## ZrMn2Zn3 (P4/mmm), -3% biaxial strain in the (001) plane
GGA-PBEsol results
magnetic moment per atom: 0.00 Bohr magnetons per atom

## orthorhombic perovskite lanthanum manganite
r²SCAN results
magnetic moment per atom: 0.80 Bohr magnetons per atom